formula & symmetry & theory & result \\
\hline
Cs3Cd2PuCl9 & P-3m1 & r2SCAN+rVV10 & states at Fermi level with spin-orbit coupling 0.30 per eV per atom \\
NiPtGa2 & C2/m & r²SCAN & states at Fermi level with spin-orbit coupling 0.41 per eV per atom \\
TaNb2Mo5 & I4/mmm & r²SCAN & states at Fermi level with spin-orbit coupling 0.53 per eV per atom \\
Rb2HgBr & Cmcm & r2SCAN+rVV10 & states at Fermi level with spin-orbit coupling 0.39 per eV per atom \\
Sc4AuS2 & Cmcm & r²SCAN & states at Fermi level with spin-orbit coupling 0.44 per eV per atom \\
Sc4Co2NiIr & R-3m & r²SCAN & states at Fermi level with spin-orbit coupling 0.35 per eV per atom; cohesive energy with spin-orbit coupling 5.10 eV/atom \\
Y3Ag3SbS8 & R-3m & r²SCAN & states at Fermi level with spin-orbit coupling 0.16 per eV per atom \\
AuSnIrS3 & Cmcm & r²SCAN & states at Fermi level with spin-orbit coupling 0.30 per eV per atom \\
Sr2PtZn4Ge3 & P-4m2 & r²SCAN & states at Fermi level with spin-orbit coupling 0.36 per eV per atom \\
Sc8SiAs3Te4 & R-3m & r²SCAN & states at Fermi level with spin-orbit coupling 0.42 per eV per atom \\
Y2Cu2Sb & P4/mbm & r²SCAN & states at Fermi level with spin-orbit coupling 0.54 per eV per atom \\
YIr4Sn6 & I-42m & r²SCAN & states at Fermi level with spin-orbit coupling 0.31 per eV per atom \\
La2SnO & P4/nmm & r2SCAN+rVV10 & states at Fermi level with spin-orbit coupling 0.27 per eV per atom \\
LiAcPu2N4 & Cmcm & r²SCAN & states at Fermi level with spin-orbit coupling 0.22 per eV per atom \\
La2YIr4Ge3 & P-4m2 & r²SCAN & states at Fermi level with spin-orbit coupling 0.49 per eV per atom \\
Ca2PtGe3 & Cm & r²SCAN & states at Fermi level with spin-orbit coupling 0.24 per eV per atom \\
La2Pd6Au & P-3m1 & r²SCAN & states at Fermi level with spin-orbit coupling 0.25 per eV per atom \\
ordered SrAu3In0.5Ga0.5 & C2/m & r²SCAN & states at Fermi level with spin-orbit coupling 0.38 per eV per atom \\
CaLaOsO6 & P312 & r²SCAN & states at Fermi level with spin-orbit coupling 0.41 per eV per atom; cohesive energy with spin-orbit coupling 5.73 eV/atom \\
BaMn2CmO5 & P4/mmm & r2SCAN+U & states at Fermi level with spin-orbit coupling 0.09 per eV per atom \\
Mg2Au3Zn2 & Cmmm & r²SCAN & states at Fermi level with spin-orbit coupling 0.25 per eV per atom \\
BaPt6Ga12 & R-3m & r²SCAN & states at Fermi level with spin-orbit coupling 0.22 per eV per atom \\
Hf2Zr3Zn3 & Immm & r²SCAN & states at Fermi level with spin-orbit coupling 0.57 per eV per atom; cohesive energy with spin-orbit coupling 4.35 eV/atom \\
ZrVTe4 & C2/m & r2SCAN+rVV10 & states at Fermi level with spin-orbit coupling 0.40 per eV per atom \\